compound  system  functional  remark  result
CF4 on the 2×1 reconstructed Si(100) surface terminated by one H per dimer atom  associative (non-dissociative) adsorption at 0.85 nm⁻²  rev-vdW-DF2//r2SCAN+rVV10  not checked against measurements  Ead (negative values indicate attraction to the surface) -0.14 eV
amorphous SiO2 with 4.1 OH/nm²  hexamethyldisilazane adsorbed, slab cell with a surface area of 1.45 nm²  transition-state theory on r2SCAN+rVV10  not checked against measurements; one patch of a glass that a learned potential made; the reference surface relaxed to a lower form; the slab has a lower form  Arrhenius Ea for molecular desorption at 250 °C 1.03 eV; lg(A/s⁻¹) for desorption of the undissociated molecule, T = 250 °C 18.8; lg(k_des/s⁻¹), molecular desorption, T = 150 °C 6.6; lg(k_des/s⁻¹), molecular desorption, T = 250 °C 8.9; lg(k_des/s⁻¹), molecular desorption, T = 350 °C 10.5; lg(k_des/s⁻¹), molecular desorption, T = 450 °C 11.6